Computed values

crystal, system, functional, remark, result
vacuum-separated HfO2 (100) slab containing 6 cation planes and constructed from the non-centrosymmetric orthorhombic structure (space group Pca2_1), "polar axis ∥ c, 1 O removed and 1 NH put in instead at each surface of a 25 Å² cell", one-shot HSE06 on r2SCAN+rVV10 orbitals and geometries, not checked against measurements; sensitive to the arrangement of H; the k-mesh can miss a band edge, average bulk-based EA of the two surfaces 1.44 eV
"freestanding ZrO2 membrane with (211) faces and 5 cation layers, derived from the antipolar orthorhombic Pbca polymorph", "Miller indices referred to a 10.1 × 5.3 × 5.1 Å cell, under +3% biaxial strain, clean surfaces", one-shot HSE06 on r2SCAN+rVV10 orbitals and geometries, not checked against measurements; the k-mesh can miss a band edge, average bulk-based EA of the two surfaces 2.22 eV
free-standing (-111) slab of monoclinic (P21/c) Hf0.5Zr0.5O2 with 8 cation layers, "Hf/Zr in alternate layers, double-sided adsorption, 4 H2O per side, cell area 44 Å²", one-shot HSE06 on r2SCAN+rVV10 orbitals and geometries, not checked against measurements; some molecules are loosely bound and turn easily; sensitive to the arrangement of H; the k-mesh can miss a band edge, "electron affinity (E_vac − bulk EC), higher-E_vac face 0.86 eV; EA (bulk band edge, lower-vacuum-level surface) 0.81 eV"